r2SCAN run on Hf-Mo-Ga compound Hf2MoGa [P4/mmm, tetragonal] finished: number of electrons in occupied 4p states per Ga atom = 2.5, centre of gravity of the occupied Ga 4p states with respect to the Fermi energy = -2.53 eV
r2SCAN run on Y-Zn-Sn compound YZnSn [P6_3/mmc, hexagonal] finished: number of electrons in occupied 4d states per Y atom = 2.3, centre of gravity of the occupied Y 4d states with respect to the Fermi energy = -2.50 eV, number of electrons in occupied 3d states per Zn atom = 9.9, centre of gravity of the occupied Zn 3d states with respect to the Fermi energy = -7.93 eV, number of electrons in occupied 5s states per Sn atom = 1.4, centre of gravity of the occupied Sn 5s states with respect to the Fermi energy = -8.04 eV
r²SCAN+rVV10 run on lanthanum bismuth sulfide La3BiS6 [Cmc2_1, orthorhombic] finished: number of electrons in occupied 5d states per La atom = 1.7, number of electrons in occupied 4f states per La atom = 0.2, centre of gravity of the occupied La 4f states with respect to the top of the valence band = -1.17 eV, number of electrons in occupied 6s states per Bi atom = 1.9, centre of gravity of the occupied Bi 6s states with respect to the top of the valence band = -9.93 eV, number of electrons in occupied 6p states per Bi atom = 2.2
r²SCAN+U run on Na2CoU2(C2O4)6·4H2O [P-1, triclinic] finished: number of electrons in occupied 1s states per H atom = 0.4, centre of gravity of the occupied H 1s states with respect to the top of the valence band = -8.07 eV, number of electrons in occupied 2p states per C atom = 1.9, centre of gravity of the occupied C 2p states with respect to the top of the valence band = -7.31 eV, number of electrons in occupied 2p states per O atom = 4.7, centre of gravity of the occupied O 2p states with respect to the top of the valence band = -4.36 eV